Simulation summary

At the PBE level, LiMg2Pt [Fm-3m] (-1% biaxial strain in the (001) plane) shows a D(E) averaged from about 0.2 eV below to about 0.2 eV above EF of 0.370 states/eV per atom, a ⟨vF⟩ of 8.136 10⁵ m/s, a strain energy per atom of 0.689 meV/atom and a mean in-plane stress (negative in compression) of -0.745 GPa.
According to PBE+D3, C3Li2Sn2 [R3m] (at a pressure of 6 GPa) has a D(E) averaged from about 0.2 eV below to about 0.2 eV above EF of 0.318 states/eV per atom.